Calculated properties

Within r²SCAN+rVV10, Br₂Fr₄O (I4/mmm) is found to have a mean Bader basin volume V_Bader of Fr of 43.4 Å3, a mean Bader basin volume V_Bader of O of 18.1 Å3 and a mean Bader basin volume V_Bader of Br of 49.4 Å3.
Ag₇In₁₂Sr₂ (P6̄) was studied in r²SCAN, where its mean Bader basin volume V_Bader of Sr equals 21.1 Å3, its mean Bader basin volume V_Bader of Ag equals 23.9 Å3 and its mean Bader basin volume V_Bader of In equals 24.2 Å3.
Within r²SCAN+rVV10, C22H16F6N4O8S2U (P-1) is found to have a mean Bader basin volume V_Bader of F of 15.5 Å3.
Br₃RuY₃ (P2₁/m) was studied in r²SCAN+rVV10, where its mean Bader basin volume V_Bader of Y equals 17.0 Å3, its mean Bader basin volume V_Bader of Ru equals 31.9 Å3 and its mean Bader basin volume V_Bader of Br equals 37.4 Å3.